Calculated properties

We ran r2SCAN molecular dynamics on one impact of a neutral 50 eV Ar atom on amorphous SiO2 with 1.4 free OH per nm² (incident at 55° from the normal, on a line that passes 1.36 Å from O 3.6 Å below the top and 1.60 Å from O 4.2 Å below the top, slab at 0 K, depths below the host's highest atom, negative above it) (remark: the total energy wasn't well conserved; one trajectory, not a mean; a learned potential made the glass) and found that its projectile kinetic energy E_k at time 0.8 fs is 50.02 eV, its projectile kinetic energy E_k at time 5 fs is 49.97 eV, its projectile kinetic energy E_k at time 9.2 fs is 49.78 eV, its projectile kinetic energy E_k at time 13.4 fs is 49.57 eV, its projectile kinetic energy E_k at time 17.6 fs is 49.53 eV and its projectile kinetic energy E_k at time 21.8 fs is 49.57 eV.
When one impact of a neutral 50 eV Ar atom on β-Si3N4(0001) with 6.0 F per nm² and 6.0 NH per nm² (normally incident, aimed 0.15 Å from H at height 0.7 Å and 0.52 Å from N at depth 0.2 Å, substrate temperature 0 K, depths relative to the highest substrate atom, negative above it) is calculated with r2SCAN molecular dynamics (remark: one trajectory, not a mean), the projectile kinetic energy E_k at time 0.8 fs is 50.03 eV, the projectile kinetic energy E_k at time 5 fs is 49.96 eV, the projectile kinetic energy E_k at time 9.2 fs is 48.97 eV, the projectile kinetic energy E_k at time 13.5 fs is 42.34 eV, the projectile kinetic energy E_k at time 16.7 fs is 32.12 eV and the projectile kinetic energy E_k at time 18.3 fs is 27.93 eV.